Simulation summary

Crystal  Space group  Case  Theory  Calculated minimum direct energy gap [eV]
BiGaSnTe  R3m  sheet, 1 layer  HSE06+D3(BJ)  0.697